First-principles data

We ran r2SCAN on As3PdPt4Sr2 (space group P-4m2, no. 115) and found that its mean interband ε2 from 800 to 2500 nm is 22. When GeMg2SiSr (space group I4mm, no. 107) is calculated with r2SCAN, the mean interband ε2 from 800 to 2500 nm is 7.9.